{"compound": "KMg₂O₂₄Si₈V₄", "space_group": "P2/m", "system": "Vac(O)[0]", "method": "DFT (r2SCAN)", "change in net spin moment caused by a single vacancy [μB]": 1.56}
{"compound": "chalcopyrite GeP₂Zn", "system": "V(Zn)[0]", "method": "DFT (r2SCAN)", "change in net spin moment caused by a single vacancy [μB]": 0.00}